We ran r2SCAN+rVV10 on a Si atom (bonded to 4 F, and to 2 Ru of the surface) of intact adsorbed SiF4 on RuAl(110) (clean surface) (coverage = 1.00/nm2) (remark: partly dissociated, with a bond stretched by over 18%; at best metastable, as a reacted form is lower) and found that its shortest bond length Si-F is 1.58 Å, its longest bond length Si-F is 1.87 Å, its shortest bond length Si-Ru (to the surface) is 2.37 Å, its longest bond length Si-Ru (to the surface) is 2.77 Å and its height above the adsorbate-free surface's top heavy atom is 2.0 Å.